Calculated properties

Q: What does HSE06 give for a bismuth dopant on a tellurium site (BiTe) (site 1 of 6) in HgZn$_{2}$Te$_{3}$ (Cm) (1 out of 18)?
A: The computed largest energy gap near the Fermi level is 0.787 eV and the computed occupied-unoccupied gap is 0.000 eV.